Simulation summary

compound; symmetry; system; method; remark; result
hydroxylated monoclinic ZrO2(-111), with 4.5 bridging OH per nm²; -; "reaction O-H* + Hf(NMe2)4 → O-Hf(NMe2)3* + HNMe2 (Hf(NMe2)4 = tetrakis(dimethylamido)hafnium) at a full inhibitor layer of butanethiol (bound by BuSH + OH* → C4H9S* + H2O; 3.0 per nm²), less one molecule per cell,, 1.33 nm² cell, gas at 10 Pa"; transition-state theory on ωB97M-V//r2SCAN+rVV10; "not checked against measurements; an unconfirmed saddle; with estimated vibrations"; "kB T² d ln k/dT for the reaction from the adsorbed state at 250 °C 0.58 eV; log k (base 10, k in s⁻¹) for the surface reaction from the adsorbed state at 250 °C 7.5; log10 of the reverse rate constant in s⁻¹ at 250 °C 9.3; log10 of the reaction probability at 250 °C -1.2"
AlCpCl2 adsorbed on Al-terminated Al3Ti(110); -; -; r2SCAN+rVV10//rev-vdW-DF2; the same calculation in rev-vdW-DF2 missed its lab check on binding energies; "harmonic ΔG_ads at 200 °C, 10 Pa -0.78 eV; harmonic ΔG_ads at 300 °C, 10 Pa -0.50 eV; harmonic ΔG_ads at 400 °C, 10 Pa -0.23 eV"
amorphous In-Ga-Zn oxide (In:Ga:Zn = 2:1:2); -; "Ga atom (with a share of the trapped electrons; neighbours O at 1.90, 1.94 and 1.97 Å; nearest metal In at 2.75 Å; 1.58 Å from the defect) at an O vacancy (charge 0; the missing O was bonded to 3 In and 1 Ga; nearest metals Ga at 1.6 Å, In at 1.9 Å, In at 2.4 Å, In at 2.4 Å and Ga at 3.5 Å)"; r2SCAN meta-GGA; "not checked against measurements; a learned potential made the glass; with the core hole its sign may differ"; "Ga 1s binding energy shift in the initial-state approximation, relative to the Ga mean in the pristine film 0.36 eV; initial-state Ga 1s core-level binding energy shift relative to the same atom in the defect-free structure 0.11 eV"
reaction Rh(acac)(cod)* + O* → Rh(cyclo[CH2CH2CHCHCH2CHCHCH])(acac)* + OH* on Rh(111); -; acac: acetylacetonate, cod: 1,5-cyclooctadiene; harmonic transition-state theory on rev-vdW-DF2; this method missed its lab check on barriers; "log10 k_fwd (s⁻¹ per site, unit coverages) at 200 °C -2.5; log10 k_fwd (s⁻¹ per site, unit coverages) at 300 °C 0.3; log10 k_fwd (s⁻¹ per site, unit coverages) at 400 °C 2.2; base-10 logarithm of the per-site reverse rate constant in s⁻¹ at 300 °C and unit coverages -0.7"
near-interfacial V_O in an amorphous SiO₂/InGaZnO₄ bilayer, both layers amorphous; -; 1.3 Å into the amorphous InGaZnO4 from interface 1, total charge 0, reaction: the O vacancy + H2 → 2 H on its cations; RPBE; "one path at one site in one model; not checked against measurements"; "initial-state energy relative to the isolated neutral site and gas-phase H₂ 0.97 eV; apparent reaction barrier measured from the isolated neutral site and gaseous H₂ 1.58 eV; energy change from the isolated neutral site and gaseous H₂ to the final state 1.07 eV"
a 3-atom Sb cluster on bare tetragonal W2N(001), of the β-Mo2N type; -; lowest form found, unreacted with the surface; DFT (PBEsol); "the same calculation in r2SCAN+rVV10 missed its lab check; the surface is metastable, as it has a lower form"; "island binding energy per atom with respect to well-separated adatoms (> 0 if bound) -0.81 eV; ΔE for detaching one adatom to infinite separation on the surface -0.11 eV; cohesive energy per atom of the adsorbed cluster, including its bonding to the surface, vs. free atoms (positive = bound) 4.43 eV"
C; Fd-3m; As on C's site, net spin 0 μB at charge +1 and 1 μB at charge 0; r2SCAN meta-GGA; "depends on the cell's size; such values missed their lab check"; free-to-bound emission linewidth at 0 K (hole capture in charge state 0) 0.16 eV
gas-phase reaction Zr(NH2)(OMe)3 → Zr(OMe)3 + NH2; -; -; a collision-limit estimate on ωB97M(2)//PBE0-D3(BJ); not checked against measurements; "upper-limit estimate of log10(k∞ / s⁻¹) at T = 200 °C -26.3; upper-limit estimate of log10(k∞ / s⁻¹) at T = 300 °C -18.5; upper-limit estimate of log10(k∞ / s⁻¹) at T = 400 °C -13.0"
1T-NiTe2; P-3m1; r2SCAN structure; HSE06 + Boltzmann transport with a constant mean free path; "the same calculation in r2SCAN missed its lab check; without dispersion, so weakly bound layers or chains may lie too far apart; a component's sign depends on the scattering that is assumed"; "295 K ordinary Hall coeff. (low field, B along a, − for electrons, + for holes) -3.86 ×10⁻¹⁰ m³/C; 295 K low-field ordinary Hall coefficient (B along c, electrons negative, holes positive) -4.07 ×10⁻¹⁰ m³/C; ordinary ⟨RH⟩ (295 K, B → 0, orientation average) -3.93 ×10⁻¹⁰ m³/C"
wurtzite Al0.67Sc0.33N with Ca on 2.08% of the cation sites and O on 2.08% of the anion sites; -; stress-free, one quasi-random Al31Sc16CaN47O cell; r2SCAN+rVV10; -; "volumetric mass density 3.385 g/cm^3; effective frequency of polar phonons polarized perpendicular to c 607 cm⁻¹; effective polar optical phonon frequency parallel to the c axis 478 cm⁻¹"
Ag lattice-matched in-plane to an Zr(0001) substrate; -; 3-layer film; r2SCAN+rVV10; the slab's magnetism may be an artefact; "work function Φ 4.40 eV; d_min between first-ML atoms and substrate Zr 2.99 angstrom; size of the outermost atomic layer's Hirshfeld spin moment, per atom 0.00 μ_B; top-layer d-band centroid relative to the Fermi energy -4.09 eV"
V at the Cu(111)/β-Si₃N₄(0001) coincidence interface; -; 1 solute per 0.50 nm², 9:1 surface unit cell match, twist angle 0°, Si₃N₄ strain -0.3% and -0.3%; r2SCAN meta-GGA; "this method missed its lab check; an idealized interface, with no sites tried inside the Si3N4; the fracture surfaces are metastable; the conductor would break within itself first; includes a transfer of charge that parted faces wouldn't have"; "ΔW_sep per solute atom (Rice-Wang), solute on the Si₃N₄ fracture surface, negative for embrittlement -0.86 eV; shift in the work of separation per unit interface area due to segregation, for cleavage leaving the solute on Si₃N₄ -0.28 J/m^2"